Simulation summary

decomposition of adsorbed RhH(PF$_{3}$)$_{4}$ to adsorbed RhH(PF$_{3}$)$_{3}$ and PF$_{3}$ over the rhodium (111) surface with 1.9 preadsorbed PF$_{3}$ per square nanometer, periodic surface cell of 1.57 square nanometres / RPBE//rev-vdW-DF2 (remark: it binds differently on the clean surface; the clean surface's value is doubtful; the top lies below the separated reactants or products) / energy of the transition state less that on the clean surface, both relative to the gas: -0.39 eV